ZrWTi3C5 [R3m], Lu_Zr defect, 1/4 substitution
functional: SOGGA
DOS within ~0.4 eV of E_F: 0.264 states/eV per atom

BaPdCu5P2 [P4/mmm]
functional: TM
DOS within ~0.4 eV of E_F: 0.358 states/eV per atom